According to HSE03, the (11-20) surface of Mn2SnF6 (P-31m) (8.3 Å film) has a net magnetic moment μ of 1.11 Bohr magnetons per atom.